DFT results

Calculations on a tellurium substitutional on sulfur (Te$_{S}$) in KCuS (#62) (substitution level 1/8) with LDA (remark: doubtful: it includes the strain energy of another functional's geometry) yield a substitution energy E$_{sub}$ of 1.2 eV.